According to rev-vdW-DF2//r2SCAN+rVV10, ZrCl4 adsorbed on Si(111), with one Cl on each top Si atom (coverage 0.87 per nm², intact) (remark: not checked against measurements) has an energy of adsorption, negative when adsorption is favorable of -0.30 eV.